Computed values

Compound; Space group; Method; Remark; Formation energy referenced to the Pmmm phases of Pb3CdSeTe3 and Sn3CdSeTe3 [meV atom⁻¹]
Cd2Pb5Se2SnTe6; #69; optB88-vdW; doubtful: it includes the strain energy of another functional's geometry; 3.107